Computed values

Task: estimate the rev-vdW-DF2//r2SCAN+rVV10 result for the reaction MoOCl4 → MoOCl4* (in which the surface's O-H bond parts) on a-HfO<sub>2</sub> (6.7 OH/nm²) (lateral cell area: 1.19 nm²) (remark: r2SCAN+rVV10 missed its lab check on barriers; a structure isn't fully relaxed; its electronic state is in doubt; one patch of a glass that a learned potential made; other bonds change too).
Answer: energy of the transition state with respect to the separated reactants -0.16 eV